Calculated properties

[r²SCAN+rVV10] bare r-TiO₂(110) (rutile phase), surface Ti atom (bonded to 5 O, and to Cl of the adsorbate; 1.3 Å below the adsorbate-free surface's top heavy atom; one of 2 alike) beside the adsorbed product of the step Si2Cl6 → SiCl3* + SiCl3* (SiCl3 = trichlorosilyl), θ = 0.87 nm⁻² (remark: the product may have lower forms): shortest Ti–O bond = 1.87 Å, largest bonded Ti–O distance = 1.98 Å, bond length between surface Ti and adsorbate Cl = 2.66 Å